Simulation summary

Within r2SCAN+rVV10, InMe3 adsorbed on Ge(111), with one H on each top Ge atom (coverage 0.80 × 10¹⁴ cm⁻², molecular state) (remark: at best metastable, as a reacted form is lower in r2SCAN+rVV10) is found to have a net Bader charge of the adsorbate of -0.05 e and a vacuum energy level shift on adsorption of 0.20 eV. Mo diffusion along the coincidence-site-lattice interface between Ru(0001) and N-terminated TiN(111) (16:13 heterointerface supercell, azimuthal angle 13.9°, misfit strain of 0.3% and 0.3% accommodated in TiN) was studied in RPBE (remark: the same calculation in r2SCAN missed its lab check; an idealized interface), where its Q = E$_{f}$ + E$_{m}$ along [2$\bar{1}$$\bar{1}$0] (E$_{f}$ = 0 if no defect must form) equals 3.09 eV, its Q = E$_{f}$ + E$_{m}$ along [01$\bar{1}$0] (E$_{f}$ = 0 if no defect must form) equals 3.09 eV, its minimum activation energy over directions, referenced to bulk diffusion equals -1.81 eV and its Q$_{gb}$,min − Q$_{bulk}$ + E$_{seg}$ equals -2.76 eV. Brittle cleavage on a (111) plane containing an interstitial oxygen layer in CoSi$_{2}$ (Fm$\bar{3}$m) (fluorite-type structure, 2.05 O per nm² (1 per 4 primitive surface cells), charge-neutral cell, cleaved between atomic planes 1.53 Å apart, Si-terminated on both sides) was studied in RPBE on rescaled r2SCAN geometries (remark: not checked against measurements), where its change in relaxed work of separation per O atom (bulk-to-surface segregation energy, negative if embrittling) equals -1.62 eV, its relative shift of the relaxed separation work from the pure-crystal value equals -19.6 % and its relaxed work of separation W$_{sep}$ (both surfaces combined) equals 2.11 J m⁻². Within unimolecular rate theory on ωB97M(2)//PBE0-D3(BJ), gaseous Al(N(CH3)2)2(CH3) (10 Pa in 100 Pa N$_{2}$) (remark: the same calculation in ωB97M-V missed its lab check on main-group rates) is found to have a log10 k$_{uni}$ (k$_{uni}$ in s⁻¹, summed over all one-step decomposition channels) at 400 °C of -0.8.